orthorhombic Pr4Rh3Cu [Pmm2, No. 25] by r2SCAN+rVV10 → a-axis plasma frequency 4.02 eV, ħω_p,b 3.90 eV, c-axis plasma frequency 3.46 eV, maximum directional plasma frequency ωp,max 4.02 eV